First-principles data

Within r2SCAN+rVV10, a surface O atom (bonded to H and Al, and to Al of the adsorbate; level with the adsorbate-free surface's top heavy atom) beside intact adsorbed AlMe2(OiPr) on amorphous Al2O3 with 7.2 OH per nm² (coverage 0.90 per nm²) (remark: one small patch, and a learned potential made the glass; the surface is metastable, as it has a lower form; a bond of the surface opens) is found to have an oxygen–hydrogen bond length of 0.96 Å, an oxygen–aluminum bond length of 1.80 Å and an O–Al(ads) bond length of 1.90 Å. Within r2SCAN+rVV10, an O atom (in C12H15HfO; bonded to H and Hf; accepting 2 H bonds from O) of the adsorbed product of the step O-Hf(MeCp)2(OMe)* + H2O → O-Hf(MeCp)2(OH)* + MeOH (earlier: Hf(MeCp)2Me(OMe) binds at O-H and loses Me as CH4) on silanol-terminated SiO2 (α-cristobalite, (101) face) with 4.9 single ≡Si–OH sites per nm² (adsorbed at an areal density of 0.61/nm²) (remark: the product may have lower forms) is found to have an oxygen–hydrogen bond length of 0.96 Å, an oxygen–hafnium bond length of 2.04 Å, a shortest accepted hydrogen-bond distance r(H···A) with O as donor of 1.74 Å and a height relative to the topmost heavy atom of the surface before adsorption of 1.4 Å.